Formula  Case  Theory  Remark  Reaction energy from the separated reactants to the adsorbed products [eV]
bare Ru(0001)  reaction Ru(tmm)(CO)3 → C7H5O3Ru* + H* (by C-H scission; Ru(tmm)(CO)3 = tricarbonyl(trimethylenemethane)ruthenium) at a full inhibitor layer of 1,3-dimethylimidazol-2-ylidene (bound by IMe → C5H7N2* + ½ H2; 3.8 per nm²), less one molecule per cell,, 1.57 nm² cell  optB88-vdW//r2SCAN+rVV10  not checked against measurements  -0.71